[r2SCAN] Sr3Rh4Zn2 in C2/m: stiffness coefficient c11 = 102 GPa, stiffness coefficient c12 = 35.0 GPa, stiffness coefficient c13 = 51.5 GPa, stiffness coefficient c22 = 153 GPa, stiffness coefficient c23 = 67.9 GPa, stiffness coefficient c33 = 125 GPa
[r²SCAN shifted to the HSE06 gap] CuTi2O5 in C2/c: n(589 nm) at 50° from c = 2.28, index of refraction for b-polarized light (589 nm) = 2.34, refractive index n at 32° from [100] (λ = 589 nm) = 2.35
[r2SCAN] Lu3GaSe2 in Immm: ⟨ε2^inter⟩ (800–2500 nm) = 18
[r²SCAN+rVV10] Sr2LaInSe5 in Cmc21: formation energy relative to the convex hull = 39 meV atom⁻¹, E_coh = 4.58 eV atom⁻¹, ρ_calc = 5.33 g/cc